Calculated properties

[r²SCAN+rVV10] HCl on an a-HfO2 slab with a surface density of 6.7 F per nm², adsorbed as the whole molecule, 0.84 per square nanometre (remark: one small patch, and a learned potential made the glass; the surface is metastable, as it has a lower form; at best metastable, as a reacted form is lower in r2SCAN+rVV10): d_min(Cl_ads-Hf_surf) = 2.84 Å, smallest H-acceptor separation among adsorbate-donated Cl-H···F hydrogen bonds = 1.97 Å, largest-magnitude change in Cl-H bond length on adsorption (signed) = 0.027 Å